Within DFT (PBEsol), MgCd2S3 [P-3m1] (-1% biaxial strain in the (0001) plane) is found to have a softest optical mode frequency at q = 0 (negative if unstable) of 79.75 cm-1, an isotropic average of the lattice thermal conductivity tensor at 300 K of 2.429 W m⁻¹ K⁻¹, a 300 K lattice thermal conductivity (LTC) transverse to the c axis of 2.507 W m⁻¹ K⁻¹, a c-axis phonon thermal conductivity κph at T = 300 K of 2.272 W m⁻¹ K⁻¹ and a mean phonon thermal conductivity κph at 300 K, excluding phonon-isotope scattering of 2.439 W m⁻¹ K⁻¹.
Within MACE-MPA-0 (machine-learned potential), Sc2In2AlN5 [R3m] is found to have a softest optical mode frequency at q = 0 (negative if unstable) of 74.05 cm-1.